Compound	System	Method	Remark	Energy relative to the bulk rutile (P42/mnm) phase and free HCl at 0 K [meV per cation]
a free-standing (110) film of 4 cation layers cut from rutile (P42/mnm) TiO2	2×1 cell, with 2 HCl taken up on each face per 38 Å² cell	one-shot HSE06 on r²SCAN+rVV10 orbitals and geometries	not checked against measurements; these methods wrongly put other TiO2 phases below rutile	-37.4